First-principles data

When Pt2MoS4Se2 in P-6m2 is calculated with hybrid DFT (HSE06) (remark: doubtful: it includes the strain energy of another functional's geometry), the ΔEf is -0.05 eV atom⁻¹.

When Co2PtPdSi2 in P-4m2, tetragonal is calculated with OFR2, the ΔEf is -0.45 eV atom⁻¹.

We ran MS0 on LiCd2GaSe3S in Cc, monoclinic (remark: doubtful: it includes the strain energy of another functional's geometry) and found that its ΔEf is -0.78 eV atom⁻¹.

We ran MACE-MPA-0 (machine-learned potential) on Ti4C2AsSe in P-6m2 and found that its ΔEf is -0.99 eV atom⁻¹.

We ran WC on Hf2AlO in P63/mmc, hexagonal and found that its ΔEf is -1.47 eV atom⁻¹.

We ran LAK on ordered Ta0.625Nb0.375 in P4/mmm, tetragonal (remark: doubtful: it includes the strain energy of another functional's geometry) and found that its ΔEf is 0.03 eV atom⁻¹.

We ran rVV10 on AgH4C2N3Se2 in P21/c, monoclinic and found that its ΔEf is -0.06 eV atom⁻¹.

We ran DFT (r2SCAN) on YZn2Ga in Cmcm, orthorhombic and found that its ΔEf is -0.52 eV atom⁻¹.